[DFT-HSE06] Ta8CrMo11C8N12 in P3m1: DOS near E_F (about ±0.4 eV) = 0.176 states/eV per atom
[HSE12] Nb2Ni2GeSi in Pmc21, (010) surface, 21.3 Å film: computed electronic band gap = 0.00 eV
[r2SCAN+SOC] Zr4ZnGaC2 in P-6m2, (11-20)-oriented surface, d_slab = 6.6 Å (remark: doubtful: it includes the strain energy of another functional's geometry): E_surf = 1.83 J/m2
[r2SCAN+SOC] Cs2AgRhF6 in Fm-3m (remark: doubtful: it includes the strain energy of another functional's geometry): formation energy = -2.28 eV per atom
[MS-PBEl] Zr4PtAg in P4/mmm, (110) surface, 9.4 Å film: DOS near E_F (about ±0.2 eV) = 1.067 states/eV per atom
[HSEsol] Cs2AuCdO in P21/m, (010)-oriented surface, d_slab = 9.7 Å (remark: doubtful: this k-mesh is coarse for a metal): conduction band minimum below the vacuum level = 1.85 eV
[HSE03] GaAlAsSb in R3m, (11-20)-oriented surface, d_slab = 4.2 Å (remark: doubtful: it includes the strain energy of another functional's geometry): E_surf = 0.47 J/m2
[DFT-PBEsol] Ag2MoBr6, neutral Ag vacancy in a sheet, periodic cell with 36 atoms: DOS near E_F (about ±0.4 eV) = 0.510 states/eV per atom, spin polarisation of the electronic states near the Fermi level = 72.19 %, total magnetic moment per cell = 7 Bohr magnetons, highest spin magnetic moment among all atomic sites = 1.808 Bohr magnetons
[PET-OMat-S+D3(BJ) (machine-learned potential)] LiAg3Br4 in I-42m, Pb-for-Li substitution, 1 out of 4: substitutional energy = 2.57 eV
[DFT-r2SCAN] SrCo2N2 in I4/mcm, (100)-oriented surface, d_slab = 12.0 Å: work function Φ = 3.26 eV
[DFT-PBEsol] Y2Pt2Bi in P4/mbm: elastic stiffness constant C44 = 41.38 GPa, Poisson's ratio (Voigt–Reuss–Hill average) = 0.340, polycrystalline longitudinal elastic wave velocity v_l = 3.619 km/s, transverse elastic wave velocity in the polycrystal = 1.784 km/s, θ_D^el = 212.5 K
[DFT-PBEsol] Pb4S2SeTe in P-1, neutral Se vacancy, 32-atom supercell, referenced to the pure elements: formation enthalpy = 2.25 eV
[DFT (LDA)] Ba2NiO4 in I4/mmm (remark: doubtful: it includes the strain energy of another functional's geometry): formation energy = -2.15 eV per atom
[DFT-PBEsol] Pb4Sn2Se3Te3 in P1, neutral Cu at an interstitial site, 24-atom supercell, referenced to the pure elements: formation enthalpy = 0.91 eV
[r2SCAN+rVV10] TiMo3Te8 in P-6m2, neutral Mo vacancy (site 2 of 2), 36-atom supercell, referenced to the pure elements: formation enthalpy = 3.91 eV
[DFT-HSE06] In8Te5SeS2, sheet: alloy formation energy referenced to the corresponding In4Se3S and In4Te3S sheets = 0.006 meV/atom